DFT results

formula & symmetry & system & functional & result \\
\hline
AlSbGa$_2$Se$_4$Te$_2$ & R3m, #160 & 1:1 superlattice & HSE06+D3 & ρ 5.347 g cm⁻³; average nearest-neighbour interatomic distance 2.568 Å; cell length a 3.912 Å; c lattice constant 60.41 Å; mean Al–neighbor distance (6 nearest neighbors) 2.679 Å; mean Sb–neighbor distance (6 nearest neighbors) 2.895 Å \\
Y$_2$Ir$_2$AlGa$_2$ & Cm, #8 & - & r2SCAN & electronic DOS in a window of about ±0.4 eV centered on the Fermi energy 0.463 states/eV per atom \\